Relaxed structures from a DFT study of interstitial H in amorphous In-Ga-Sn oxide (In:Ga:Sn = 4:1:1)

They can include metastable forms and reference structures, such as a clean host or a free molecule. Learned potentials proposed many of the starting structures, and made any amorphous part.

A periodic cell (Ga10HIn40O95Sn10, charge +1), relaxed in r2SCAN:
156
Lattice="12.5734 0 0 0 12.5734 0 0 0 12.5734" pbc="T T T"
In 11.247 0.461 0.216
O 0.692 1.294 0.321
Ga 5.064 1.583 0.316
O 6.717 2.337 0.406
O 3.803 4.419 0.407
O 4.894 9.335 0.391
O 1.58 10.533 0.406
In 0.132 3.422 0.51
In 4.458 6.42 0.458
O 2.636 7.539 0.486
Sn 12.179 10.034 0.46
Ga 5.456 11.07 0.824
In 2.198 12.501 1.04
O 10.823 2.35 1.108
O 8.786 4.269 1.067
O 11.572 5.423 1.062
In 1.038 6.324 1.06
O 12.318 8.097 1.092
O 6.36 6.135 1.216
O 9.201 7.115 1.305
O 3.647 1.702 1.489
In 3.025 9.33 1.603
O 11.674 11.611 1.648
O 1.352 4.244 1.93
O 8.29 9.773 1.859
O 3.809 11.396 1.87
In 7.228 3.206 2.188
H 7.218 10.636 2.261
Sn 9.93 5.479 2.358
In 3.512 3.869 2.527
O 4.094 6.125 2.514
O 6.348 11.163 2.482
O 9.128 0.092 2.955
In 10.273 2.026 3.048
O 1.368 9.495 2.989
Sn 8.939 8.352 3.123
O 10.655 9.489 3.059
O 5.686 4.143 3.237
O 1.13 6.739 3.235
In 4.147 0.506 3.297
Sn 6.197 6.173 3.285
O 6.164 1.418 3.43
O 6.891 8.053 3.391
O 1.997 12.496 3.388
O 8.168 5.464 3.501
In 12.256 8.272 3.509
O 3.89 8.762 3.539
O 10.902 4.136 3.578
O 10.521 6.916 3.645
O 8.483 2.684 3.711
In 10.743 11.431 3.664
In 0.426 4.758 3.906
Sn 7.477 0.067 4.075
Sn 3.119 6.858 4.111
O 3.705 2.416 4.15
In 5.695 9.732 4.233
Ga 1.833 10.724 4.231
O 11.313 0.849 4.314
O 2.572 4.846 4.31
O 7.551 10.756 4.648
O 0.094 11.119 4.779
O 4.933 11.858 4.809
In 0.741 0.769 4.916
O 0.61 2.908 5.037
O 5.016 6.504 4.953
In 5.595 2.917 5.141
In 9.048 4.165 5.104
O 8.958 8.484 5.142
O 11.984 8.213 5.668
In 2.53 3.292 5.813
O 8.142 0.806 5.867
O 0.146 5.497 5.936
O 2.602 10.823 5.885
O 10.214 11.259 5.892
O 7.168 3.967 5.963
O 2.584 7.326 6.002
O 2.512 1.051 6.234
O 10.282 2.902 6.326
Sn 10.177 7.427 6.298
O 5.954 9.106 6.292
Ga 4.073 12.537 6.314
In 10.24 0.803 6.375
In 8.463 10.17 6.408
O 4.295 3.939 6.564
O 9.352 5.649 6.559
O 5.386 1.359 6.784
In 12.063 3.733 6.835
In 4.674 7.404 6.82
In 12.17 10.763 6.761
O 12.356 0.422 6.855
Sn 0.795 7.145 6.955
Ga 2.538 10.178 7.64
In 7.329 4.988 7.7
O 9.281 8.685 7.694
O 0.874 9.094 7.69
In 7.286 0.912 7.803
O 1.329 3.28 7.825
O 7.275 11.272 7.819
O 11.47 6.982 7.942
O 4.208 11.599 7.888
O 3.871 8.949 8.011
Sn 5.6 10.142 8.024
In 1.413 0.963 8.109
O 5.556 6.051 8.133
In 4.547 2.909 8.293
O 9.596 0.816 8.462
O 11.24 10.549 8.589
O 6.638 3.125 8.68
O 1.587 11.438 8.667
O 1.505 6.471 8.789
O 11.488 4.139 8.9
O 3.244 1.498 9.067
O 8.268 6.131 9.11
O 6.291 8.637 9.206
In 11.779 8.688 9.222
In 10.239 5.713 9.419
In 8.308 8.26 9.503
In 1.035 4.564 9.619
O 0.016 1.246 9.724
O 3.785 4.451 9.732
In 10.616 2.219 9.784
O 6.751 0.726 9.92
Ga 5.179 5.713 9.882
In 10.349 11.736 9.922
O 5.471 10.93 10.066
In 4.327 0.151 10.199
O 10.316 7.689 10.296
O 8.642 10.485 10.392
O 2.989 9.374 10.525
Ga 7.15 11.631 10.58
O 8.937 3.182 10.696
In 2.053 7.523 10.728
In 1.445 10.761 10.676
In 6.91 2.837 10.8
O 0.347 8.865 10.946
In 5.004 8.998 10.893
O 4.333 6.958 10.958
Ga 1.227 1.406 11.066
O 6.392 4.968 11.08
O 9.954 0.673 11.234
O 4.745 2.274 11.168
O 1.726 3.188 11.191
O 2.431 0.029 11.306
O 11.527 3.364 11.422
Ga 3.521 3.643 11.373
O 12.058 11.423 11.445
O 0.969 5.856 11.464
O 9.734 5.571 11.559
O 7.611 8.091 11.589
Ga 9.882 3.756 12.197
In 7.783 6.072 12.306
O 4.973 12.458 12.265
In 10.829 7.238 12.364
O 10.382 9.386 12.386
O 7.142 11.156 12.38
Sn 8.448 9.671 12.495

A periodic cell (Ga10HIn40O95Sn10, charge +1), relaxed in HSE06:
156
Lattice="12.5734 0 0 0 12.5734 0 0 0 12.5734" pbc="T T T"
In 11.266 0.457 0.168
O 0.699 1.301 0.318
O 4.824 9.327 0.325
Ga 5.121 1.624 0.392
O 3.818 4.422 0.421
Sn 12.16 10.018 0.425
O 1.549 10.525 0.422
O 6.748 2.418 0.478
In 0.157 3.422 0.526
In 4.449 6.425 0.473
O 2.63 7.521 0.52
Ga 5.419 11.028 0.804
O 8.87 4.31 1.038
O 10.853 2.351 1.069
O 11.575 5.426 1.071
In 1.021 6.339 1.082
O 12.302 8.097 1.094
In 2.163 12.495 1.063
O 6.364 6.108 1.221
O 9.219 7.12 1.31
O 3.683 1.718 1.528
In 3.01 9.318 1.621
O 11.646 11.608 1.577
O 8.295 9.779 1.841
O 3.759 11.39 1.832
O 1.347 4.249 1.949
In 7.296 3.424 2.178
H 7.143 10.6 2.279
Sn 9.962 5.515 2.362
In 3.514 3.863 2.543
O 4.102 6.111 2.531
O 6.238 11.02 2.471
O 9.151 0.09 2.899
In 10.281 2.062 2.989
O 1.414 9.485 3.041
O 10.685 9.498 3.006
Sn 8.968 8.385 3.092
In 4.11 0.483 3.309
O 5.677 4.139 3.252
Sn 6.175 6.189 3.29
O 1.107 6.743 3.26
O 8.138 5.32 3.413
O 6.944 8.024 3.428
O 1.954 12.546 3.356
In 12.271 8.312 3.54
O 3.918 8.696 3.522
O 6.076 1.305 3.644
O 10.875 4.144 3.576
In 10.745 11.459 3.597
O 8.434 2.571 3.685
O 10.489 6.945 3.673
In 0.439 4.766 3.927
Sn 3.116 6.848 4.127
Sn 7.661 0.289 4.165
O 3.688 2.418 4.163
In 5.654 9.777 4.231
Ga 1.807 10.791 4.234
O 11.268 0.937 4.311
O 2.572 4.846 4.323
O 0.009 11.235 4.582
O 7.346 11.014 4.786
O 4.339 11.615 4.787
In 0.7 0.803 4.883
O 0.622 2.931 5.043
O 5.014 6.479 4.962
In 5.585 2.922 5.13
In 9.059 4.118 5.099
O 9.01 8.635 5.093
O 11.992 8.308 5.711
In 2.536 3.273 5.826
O 10.225 11.303 5.837
O 0.133 5.519 5.942
O 8.255 0.92 5.966
O 7.184 3.935 5.956
O 2.582 7.269 6.028
O 1.889 10.576 6.063
O 2.505 1.028 6.233
Ga 4.12 0.056 6.324
O 10.32 2.939 6.345
Sn 10.144 7.499 6.279
O 5.922 9.093 6.263
In 10.339 0.817 6.405
O 9.273 5.736 6.423
In 8.476 10.268 6.374
O 4.306 3.877 6.583
In 12.283 10.688 6.605
O 12.411 0.392 6.825
O 5.453 1.315 6.756
In 12.097 3.75 6.847
In 4.673 7.384 6.815
Sn 0.795 7.118 7.01
In 7.345 5.004 7.658
O 9.21 8.726 7.65
Ga 2.534 10.122 7.741
O 4.125 11.449 7.694
O 1.328 3.248 7.834
O 7.257 11.295 7.834
In 7.341 0.938 7.853
O 11.416 6.996 7.905
O 0.918 8.93 7.913
O 3.901 8.894 8.04
Sn 5.598 10.134 7.979
In 1.448 0.895 8.111
O 5.597 6.068 8.139
In 4.595 2.905 8.322
O 9.662 0.822 8.467
O 11.297 10.564 8.467
O 6.682 3.106 8.681
O 1.453 6.35 8.828
O 1.655 11.423 8.78
O 11.467 4.143 8.9
O 3.341 1.427 9.023
O 8.305 6.142 9.045
O 6.316 8.714 9.241
In 11.786 8.732 9.216
In 10.263 5.759 9.386
In 8.319 8.266 9.481
O 0.071 1.276 9.716
O 3.897 4.421 9.745
In 0.962 4.489 9.669
In 10.647 2.215 9.792
In 10.39 11.719 9.842
O 6.809 0.728 9.945
Ga 5.24 5.718 9.897
O 5.399 10.984 10.011
In 4.351 0.212 10.328
O 10.329 7.72 10.262
O 8.675 10.502 10.365
O 2.926 9.296 10.503
Ga 7.139 11.581 10.515
O 8.983 3.162 10.726
In 1.989 7.472 10.715
In 1.458 10.736 10.731
In 6.96 2.841 10.821
In 4.935 9.008 10.836
O 4.371 6.942 10.975
O 0.304 8.834 10.998
Ga 1.255 1.397 11.075
O 6.477 4.97 11.068
O 10.022 0.652 11.176
O 4.797 2.28 11.219
O 1.791 3.166 11.171
O 2.453 0.03 11.363
O 11.603 3.394 11.409
Ga 3.568 3.653 11.384
O 12.066 11.398 11.405
O 9.768 5.606 11.525
O 0.976 5.819 11.51
O 7.687 8.066 11.575
Ga 9.952 3.809 12.166
In 7.81 6.088 12.317
In 10.835 7.262 12.339
O 7.084 11.062 12.307
O 5.046 12.505 12.328
O 10.367 9.382 12.378
Sn 8.446 9.665 12.48

A periodic cell (Ga10HIn40O95Sn10, charge +1), relaxed in r2SCAN:
156
Lattice="12.5734 0 0 0 12.5734 0 0 0 12.5734" pbc="T T T"
In 11.275 0.569 0.229
O 0.728 1.337 0.326
Ga 5.052 1.586 0.32
O 6.71 2.336 0.392
In 0.177 3.478 0.429
O 3.824 4.437 0.392
In 4.475 6.443 0.436
O 4.893 9.325 0.393
O 2.646 7.55 0.471
O 1.508 10.5 0.52
Ga 5.444 11.067 0.817
Sn 12.067 10.119 0.882
O 8.774 4.322 0.987
O 11.601 5.444 0.977
In 1.053 6.344 1.028
O 12.31 8.104 1.023
O 10.812 2.427 1.1
In 2.147 12.485 1.081
O 6.387 6.191 1.184
O 9.251 7.188 1.177
O 3.636 1.709 1.491
In 3.008 9.335 1.612
O 11.74 11.879 1.808
O 1.372 4.262 1.893
O 8.345 9.813 1.862
O 3.803 11.403 1.864
In 7.233 3.228 2.147
Sn 9.959 5.512 2.247
H 7.216 10.663 2.265
In 3.534 3.869 2.502
O 4.128 6.146 2.49
O 6.343 11.158 2.478
O 10.859 9.591 2.796
O 9.142 0.077 3.003
In 10.292 2.033 3.04
O 1.319 9.531 3.025
Sn 8.985 8.378 3.064
O 5.704 4.16 3.216
Sn 6.214 6.194 3.249
O 1.156 6.74 3.201
In 4.139 0.508 3.294
O 6.158 1.429 3.387
O 8.197 5.507 3.405
O 6.96 8.06 3.429
O 1.988 12.486 3.413
O 10.92 4.198 3.501
O 10.501 6.982 3.53
In 12.281 8.233 3.538
O 3.89 8.767 3.521
O 8.5 2.723 3.647
In 10.754 11.45 3.787
In 0.45 4.743 3.863
Sn 7.447 0.068 4.058
O 3.717 2.417 4.145
Sn 3.15 6.852 4.092
In 5.696 9.737 4.241
O 2.603 4.847 4.27
Ga 1.806 10.734 4.292
O 11.304 0.894 4.354
O 7.537 10.767 4.66
O 4.958 11.882 4.807
In 0.736 0.799 4.927
O 5.046 6.527 4.933
O 0.108 11.164 4.942
O 0.644 2.914 4.995
In 9.038 4.242 5.012
O 9.223 8.747 5.024
In 5.606 2.894 5.125
O 11.999 8.089 5.614
O 8.075 0.837 5.821
In 2.549 3.307 5.791
O 7.185 3.941 5.921
O 0.22 5.439 5.91
O 2.688 10.803 5.884
O 2.603 7.32 5.974
O 10.236 11.363 5.974
O 2.503 1.04 6.241
O 10.298 3.022 6.187
In 10.162 0.937 6.346
Sn 10.148 7.481 6.261
O 5.919 9.115 6.289
Ga 4.06 12.512 6.319
O 9.207 5.771 6.427
In 8.482 10.276 6.43
O 4.312 3.94 6.552
O 5.355 1.353 6.8
In 12.092 3.699 6.82
In 4.669 7.412 6.814
O 12.306 0.621 6.9
Sn 0.803 7.106 6.899
In 12.195 11.012 6.988
In 7.309 4.976 7.648
O 9.202 8.685 7.628
O 0.843 9.068 7.613
Ga 2.505 10.16 7.636
In 7.283 0.973 7.809
O 1.365 3.277 7.811
O 7.229 11.303 7.818
O 11.423 6.926 7.874
O 4.151 11.597 7.925
O 3.841 8.94 8.023
Sn 5.572 10.152 8.025
In 1.423 1.001 8.129
O 5.556 6.05 8.111
O 9.414 1.09 8.324
In 4.523 2.896 8.283
O 1.43 11.398 8.604
O 6.609 3.133 8.673
O 1.477 6.449 8.748
O 11.142 10.521 8.693
O 11.501 4.112 8.873
O 3.229 1.493 9.107
O 8.273 6.092 9.072
In 11.809 8.617 9.099
O 6.252 8.616 9.174
In 10.244 5.685 9.376
In 8.262 8.223 9.451
In 1.016 4.538 9.596
O 3.786 4.449 9.714
O 0.037 1.214 9.752
In 10.575 2.062 9.773
O 6.714 0.714 9.939
Ga 5.187 5.701 9.859
O 5.465 10.911 10.072
In 4.329 0.135 10.214
O 10.28 7.733 10.233
O 8.538 10.362 10.382
In 10.447 11.255 10.429
O 2.979 9.381 10.548
Ga 7.142 11.62 10.581
O 8.939 3.096 10.727
In 2.062 7.497 10.666
In 6.903 2.816 10.788
O 0.344 8.772 10.807
In 1.393 10.686 10.765
O 4.322 6.949 10.925
In 4.998 8.988 10.889
Ga 1.266 1.383 11.069
O 6.396 4.955 11.058
O 9.97 0.51 11.215
O 4.731 2.272 11.173
O 1.738 3.182 11.178
O 2.418 12.531 11.308
O 11.53 3.267 11.379
Ga 3.528 3.655 11.363
O 0.986 5.827 11.438
O 9.797 5.569 11.496
O 7.55 8.033 11.555
O 12.146 11.409 11.679
Ga 9.911 3.753 12.153
In 10.897 7.315 12.235
In 7.812 6.032 12.261
O 10.375 9.605 12.309
O 4.988 12.462 12.267
O 7.138 11.116 12.383
Sn 8.386 9.576 12.5

A periodic cell (Ga10HIn40O95Sn10, charge +1), relaxed in HSE06:
156
Lattice="12.5734 0 0 0 12.5734 0 0 0 12.5734" pbc="T T T"
In 11.285 0.556 0.244
O 0.742 1.321 0.328
Ga 5.065 1.605 0.342
O 6.706 2.38 0.415
O 3.825 4.428 0.395
In 4.449 6.432 0.442
O 4.863 9.342 0.368
In 0.142 3.443 0.475
O 2.64 7.54 0.503
O 1.501 10.495 0.54
Ga 5.43 11.063 0.818
O 11.583 5.446 0.947
Sn 12.064 10.111 0.878
O 8.806 4.317 0.974
In 1.032 6.338 1.008
O 12.293 8.102 0.983
In 2.137 12.472 1.095
O 10.869 2.386 1.156
O 6.367 6.21 1.181
O 9.242 7.171 1.162
O 3.652 1.71 1.512
In 3 9.331 1.619
O 11.735 11.857 1.801
O 1.357 4.267 1.885
O 8.343 9.786 1.853
O 3.788 11.41 1.86
In 7.264 3.262 2.158
Sn 9.963 5.512 2.236
H 7.194 10.644 2.269
In 3.538 3.869 2.505
O 4.132 6.123 2.496
O 6.32 11.113 2.477
O 10.874 9.593 2.793
O 9.165 0.067 3.039
O 1.324 9.516 3.045
In 10.32 2.04 3.073
Sn 8.989 8.382 3.062
O 5.716 4.157 3.214
Sn 6.21 6.19 3.244
O 1.144 6.731 3.189
In 4.135 0.51 3.301
O 6.169 1.409 3.434
O 8.187 5.458 3.364
O 1.974 12.49 3.421
O 10.932 4.22 3.489
O 10.477 6.995 3.496
O 6.984 8.035 3.452
In 12.278 8.226 3.533
O 3.905 8.74 3.499
O 8.52 2.712 3.644
In 10.779 11.447 3.796
In 0.457 4.743 3.869
Sn 7.488 0.094 4.087
O 3.731 2.424 4.146
Sn 3.149 6.845 4.08
In 5.684 9.743 4.242
O 2.601 4.844 4.26
Ga 1.782 10.741 4.296
O 11.32 0.89 4.369
O 7.494 10.802 4.692
O 4.894 11.864 4.798
In 0.744 0.804 4.944
O 5.039 6.525 4.923
O 0.658 2.915 5
In 9.036 4.241 5.01
O 9.247 8.785 5.009
O 0.092 11.169 4.956
In 5.611 2.891 5.13
O 11.988 8.046 5.592
O 8.1 0.846 5.845
In 2.554 3.306 5.783
O 7.188 3.942 5.924
O 0.244 5.427 5.919
O 2.646 10.793 5.883
O 2.595 7.303 5.958
O 10.24 11.385 5.989
O 10.33 3.035 6.162
O 2.506 1.044 6.251
Sn 10.134 7.504 6.254
O 5.881 9.114 6.282
Ga 4.063 12.519 6.322
In 10.18 0.955 6.36
O 9.202 5.801 6.367
In 8.493 10.303 6.424
O 4.31 3.91 6.556
O 5.375 1.345 6.801
In 12.104 3.709 6.835
In 4.653 7.412 6.8
O 12.322 0.622 6.911
Sn 0.797 7.106 6.886
In 12.197 11.033 7.007
In 7.283 4.98 7.643
O 9.175 8.698 7.609
O 0.83 9.063 7.59
Ga 2.505 10.157 7.626
In 7.292 0.96 7.82
O 1.361 3.273 7.821
O 7.218 11.295 7.809
O 11.406 6.949 7.856
O 4.147 11.569 7.895
O 3.837 8.931 8.02
Sn 5.564 10.146 8.015
In 1.435 1.002 8.139
O 5.553 6.073 8.114
O 9.42 1.131 8.319
In 4.532 2.885 8.285
O 1.429 11.391 8.604
O 6.598 3.144 8.682
O 1.454 6.448 8.734
O 11.149 10.521 8.707
O 11.51 4.145 8.886
O 8.293 6.113 9.006
O 3.258 1.472 9.099
In 11.822 8.62 9.083
O 6.257 8.654 9.198
In 10.249 5.714 9.348
In 8.262 8.228 9.441
In 1.012 4.541 9.597
O 3.812 4.439 9.721
O 0.05 1.227 9.754
In 10.575 2.034 9.8
O 6.728 0.715 9.942
Ga 5.188 5.707 9.864
O 5.441 10.932 10.068
O 10.292 7.745 10.221
In 4.335 0.154 10.255
O 8.535 10.372 10.387
O 2.961 9.364 10.543
In 10.457 11.213 10.46
In 2.051 7.495 10.645
Ga 7.127 11.613 10.58
O 8.934 3.065 10.732
In 6.901 2.828 10.79
O 0.355 8.781 10.774
In 1.395 10.684 10.764
O 4.33 6.952 10.938
In 4.966 9.001 10.876
O 6.427 4.971 11.04
Ga 1.269 1.383 11.079
O 10.01 0.481 11.221
O 4.737 2.277 11.192
O 1.739 3.177 11.164
O 2.417 12.525 11.31
O 11.516 3.246 11.41
Ga 3.521 3.653 11.364
O 1.028 5.828 11.423
O 9.768 5.589 11.458
O 7.594 8.031 11.547
O 12.158 11.388 11.687
Ga 9.901 3.8 12.108
In 10.856 7.323 12.23
In 7.797 6.048 12.276
O 10.36 9.62 12.311
O 5.013 12.483 12.287
O 7.125 11.097 12.378
Sn 8.377 9.578 12.497

A periodic cell (Ga10HIn40O95Sn10, charge +1), relaxed in r2SCAN:
156
Lattice="12.5734 0 0 0 12.5734 0 0 0 12.5734" pbc="T T T"
Sn 8.538 9.159 0.181
Ga 5.162 1.447 0.319
O 6.772 2.312 0.302
Sn 12.205 9.939 0.253
In 11.207 0.452 0.41
O 0.676 1.235 0.378
O 4.902 9.17 0.415
O 1.601 10.453 0.39
O 3.878 4.518 0.526
In 4.534 6.594 0.504
O 2.576 7.505 0.474
In 0.101 3.364 0.576
O 9.315 7.192 0.677
O 8.826 4.439 0.903
Ga 5.618 10.894 0.874
O 11.554 5.419 0.96
O 12.185 8.09 1.04
In 2.184 12.418 1.049
O 10.726 2.42 1.092
O 6.472 6.166 1.133
In 1.007 6.325 1.124
O 3.698 1.625 1.417
In 2.97 9.326 1.599
O 11.609 11.363 1.563
O 3.86 11.329 1.745
O 1.348 4.276 1.927
In 7.328 3.344 1.95
O 8.89 9.812 1.951
Sn 9.902 5.765 2.154
O 4.221 6.228 2.538
In 3.696 3.876 2.554
O 6.315 11.122 2.579
O 1.26 9.592 3.046
O 9.323 0.229 3.051
O 6.327 1.275 3.067
In 4.283 0.416 3.188
In 10.368 2.261 3.21
O 5.848 4.162 3.174
Sn 6.258 6.245 3.232
O 1.152 6.792 3.262
O 10.351 7.28 3.346
O 6.869 8.176 3.297
O 11.875 0.919 3.429
O 8.233 5.663 3.406
O 2.144 12.433 3.382
O 10.91 4.46 3.459
In 12.201 8.351 3.509
O 3.796 8.799 3.543
O 8.457 2.909 3.6
Sn 8.84 8.776 3.594
In 10.974 11.59 3.592
Sn 7.525 12.339 3.747
In 0.482 4.818 3.925
O 4.002 2.382 4.106
Sn 3.19 6.886 4.14
O 10.653 9.676 4.064
In 5.642 9.758 4.19
O 2.709 4.854 4.256
Ga 1.861 10.743 4.307
O 7.863 10.517 4.57
In 0.831 0.86 4.8
In 6.274 2.538 4.806
O 5.06 11.863 4.79
O 0.791 2.941 4.929
In 9.105 4.431 4.974
O 5.108 6.551 4.966
O 0.226 11.346 5.06
O 7.846 0.863 5.542
O 8.713 8.193 5.501
O 10.488 2.839 5.58
In 2.736 3.241 5.644
O 12.101 7.841 5.601
O 7.302 3.96 5.946
O 2.826 10.757 5.856
O 0.362 5.281 6.024
O 2.665 7.267 6.055
O 10.223 11.594 6.088
O 2.552 1.043 6.182
O 5.86 9.172 6.216
In 9.855 1.038 6.32
Ga 4.114 12.523 6.256
Sn 10.307 7.402 6.372
O 5.413 1.435 6.541
In 8.646 10.232 6.506
H 4.873 2.697 6.613
O 9.73 5.528 6.6
O 4.426 3.665 6.705
O 12.26 0.969 6.807
In 12.162 3.463 6.757
In 4.735 7.469 6.855
Sn 0.881 6.965 7.013
In 12.132 11.348 7.034
Ga 2.402 10.025 7.503
O 7.229 11.33 7.576
In 7.065 4.846 7.733
O 0.881 8.92 7.718
In 7.097 0.907 7.784
O 9.658 8.817 7.776
O 1.482 3.292 7.893
O 4.393 11.819 7.929
O 11.574 6.866 7.999
O 3.854 9.037 8.011
Sn 5.589 10.205 7.966
In 1.464 1.087 8.074
O 9.203 1.351 8.247
O 5.314 5.927 8.156
O 1.5 11.448 8.407
In 4.193 3.133 8.658
O 6.361 3.055 8.714
O 11.412 3.922 8.741
O 8.189 6.172 8.833
O 11.384 10.734 8.808
O 1.556 6.31 8.874
O 6.262 8.572 8.999
O 3.22 1.44 9.139
In 10.147 5.597 9.097
In 11.688 8.713 9.066
In 8.29 8.317 9.433
O 0.086 1.25 9.702
In 0.823 4.455 9.718
In 10.587 2.02 9.777
O 6.69 0.62 9.952
O 3.663 4.565 10.034
Ga 5.137 5.741 9.963
O 8.472 10.483 9.97
O 5.483 10.842 10.053
In 4.412 0.117 10.196
O 10.255 7.659 10.174
O 2.956 9.35 10.52
In 1.465 10.782 10.534
In 10.327 11.262 10.464
O 8.939 2.977 10.742
In 1.991 7.51 10.698
Ga 7.132 11.517 10.715
In 6.912 2.728 10.754
O 0.258 8.878 10.882
In 5.038 8.973 10.855
O 6.45 4.909 10.952
O 4.322 7.001 10.991
Ga 1.212 1.348 11.12
O 4.692 2.239 11.225
O 9.815 5.396 11.22
O 10.022 0.539 11.277
O 1.713 3.165 11.315
O 2.484 12.559 11.3
O 11.631 3.295 11.356
O 7.455 8.034 11.45
O 0.639 6.001 11.462
O 12.258 11.514 11.473
Ga 3.492 3.6 11.615
In 11.14 6.953 11.963
O 10.308 9.726 12.008
Ga 9.951 3.702 12.11
In 7.856 6.008 12.08
O 5.293 12.334 12.237
O 7.275 10.732 12.408

A periodic cell (Ga10HIn40O95Sn10, charge +1), relaxed in HSE06:
156
Lattice="12.5734 0 0 0 12.5734 0 0 0 12.5734" pbc="T T T"
Sn 8.547 9.169 0.171
Sn 12.212 9.944 0.242
Ga 5.166 1.451 0.324
O 6.762 2.335 0.311
In 11.238 0.46 0.361
O 0.698 1.239 0.362
O 4.878 9.197 0.395
O 1.597 10.458 0.41
O 3.88 4.502 0.532
In 4.515 6.578 0.508
O 2.577 7.498 0.502
In 0.107 3.367 0.568
O 9.317 7.195 0.69
O 8.836 4.439 0.914
Ga 5.613 10.893 0.875
O 11.536 5.432 0.959
O 12.184 8.102 1.015
In 2.194 12.417 1.045
O 10.754 2.408 1.079
O 6.457 6.204 1.136
In 0.988 6.34 1.129
O 3.713 1.612 1.43
O 11.607 11.385 1.527
In 2.965 9.328 1.608
O 3.849 11.333 1.755
O 1.318 4.295 1.914
O 8.847 9.802 1.946
In 7.346 3.342 1.957
Sn 9.905 5.773 2.16
O 4.228 6.204 2.543
In 3.743 3.887 2.564
O 6.299 11.113 2.588
O 9.322 0.223 3.048
O 6.335 1.256 3.084
O 1.261 9.581 3.073
In 4.277 0.412 3.196
In 10.377 2.265 3.182
O 5.875 4.166 3.161
Sn 6.264 6.247 3.228
O 1.145 6.784 3.271
O 10.351 7.295 3.335
O 6.884 8.164 3.335
O 8.237 5.655 3.398
O 2.132 12.444 3.39
O 11.86 0.927 3.459
O 10.914 4.457 3.45
In 12.204 8.349 3.542
O 3.812 8.767 3.524
In 10.982 11.601 3.548
O 8.478 2.901 3.592
Sn 8.85 8.784 3.588
Sn 7.534 12.322 3.728
In 0.487 4.807 3.921
O 10.662 9.698 4.017
O 4.038 2.388 4.108
Sn 3.191 6.872 4.132
O 2.71 4.84 4.237
In 5.641 9.748 4.195
Ga 1.835 10.761 4.316
O 7.86 10.522 4.571
In 0.822 0.864 4.814
In 6.311 2.495 4.822
O 5.027 11.861 4.792
O 0.805 2.941 4.937
In 9.106 4.424 4.964
O 5.101 6.546 4.956
O 0.206 11.364 5.071
O 7.838 0.847 5.524
O 8.749 8.237 5.493
O 10.49 2.843 5.597
In 2.753 3.221 5.613
O 12.08 7.841 5.619
O 7.303 3.952 5.941
O 2.797 10.735 5.855
O 0.345 5.28 6.014
O 2.654 7.226 6.047
O 10.205 11.613 6.12
O 2.561 1.049 6.187
O 5.837 9.163 6.217
In 9.826 1.051 6.303
Ga 4.131 12.543 6.269
Sn 10.293 7.404 6.388
In 8.651 10.24 6.505
O 5.436 1.445 6.572
H 4.867 2.768 6.612
O 9.708 5.546 6.56
O 4.385 3.675 6.738
O 12.276 0.969 6.813
In 12.159 3.469 6.76
In 4.715 7.461 6.839
Sn 0.87 6.944 7.014
In 12.11 11.386 7.04
Ga 2.388 10.008 7.495
O 7.223 11.307 7.579
In 7.076 4.854 7.719
O 0.895 8.873 7.737
In 7.102 0.875 7.8
O 9.633 8.808 7.783
O 1.423 3.282 7.918
O 4.405 11.807 7.921
O 11.556 6.86 7.995
O 3.852 9.03 7.999
Sn 5.58 10.191 7.964
In 1.468 1.095 8.076
O 9.193 1.355 8.232
O 5.353 5.96 8.154
O 1.49 11.435 8.403
In 4.243 3.098 8.683
O 6.382 3.082 8.734
O 11.374 3.928 8.742
O 8.206 6.177 8.803
O 11.378 10.709 8.792
O 1.514 6.28 8.883
O 6.262 8.602 9.035
O 3.232 1.429 9.134
In 10.144 5.613 9.117
In 11.695 8.7 9.06
In 8.289 8.319 9.438
O 0.092 1.261 9.707
In 0.786 4.431 9.718
In 10.58 2.026 9.769
O 6.685 0.617 9.955
O 3.714 4.553 10.022
Ga 5.164 5.75 9.961
O 8.476 10.488 9.983
O 5.46 10.847 10.06
In 4.416 0.118 10.21
O 10.271 7.66 10.18
O 2.924 9.321 10.507
In 1.463 10.775 10.517
In 10.337 11.244 10.452
In 1.955 7.498 10.688
Ga 7.119 11.502 10.713
In 6.925 2.743 10.765
O 8.951 2.953 10.772
In 4.988 8.981 10.849
O 0.258 8.89 10.867
O 6.478 4.924 10.956
O 4.334 6.993 11.002
Ga 1.235 1.353 11.108
O 10.065 0.528 11.239
O 4.696 2.24 11.23
O 9.797 5.405 11.223
O 1.729 3.171 11.293
O 2.485 12.546 11.288
O 11.643 3.321 11.355
O 0.629 6.013 11.476
O 7.504 8.031 11.452
O 12.271 11.499 11.456
Ga 3.502 3.611 11.604
In 11.125 6.954 11.975
O 10.312 9.741 12.015
Ga 9.96 3.721 12.11
In 7.854 6.022 12.109
O 5.296 12.34 12.249
O 7.27 10.725 12.405
